First-principles data

C (space group Fd-3m), Ge on C's site next to a vacancy of C, charge -1, spin 1/2, about C2h symmetry; DD-PBE0 on HSE06 geometries; sum of C atomic spin populations: 1.00 electrons; sum of Ge atomic spin populations: 0.00 electrons
4H-SiC (space group P63mc), Ga on Si's site next to a vacancy of C, 4H polytype, charge 0, spin 1/2, on the hexagonal site of Si and the quasi-cubic site of C, about Cs symmetry; PBEsol on HSE06 geometries; sum of C atomic spin populations: 0.29 electrons; sum of Ga atomic spin populations: 0.02 electrons; sum of Si atomic spin populations: 0.69 electrons
monoclinic hafnium oxide, Zr–C complex (Zr_{Hf}–C_{O}), q = +1, S = 1/2, 3-fold coordinated O site with a mean Hf–O distance of 2.08 Å, approximate C1 symmetry; DD-PBE0 on HSE06 geometries; sum of C atomic spin populations: 0.71 electrons; sum of Hf atomic spin populations: 0.04 electrons; sum of O atomic spin populations: 0.22 electrons; sum of Zr atomic spin populations: 0.03 electrons